Simulation summary

O4 Pt1 Sr2 (Pbca, no. 61) by r²SCAN => V/N 14.1 Å3/atom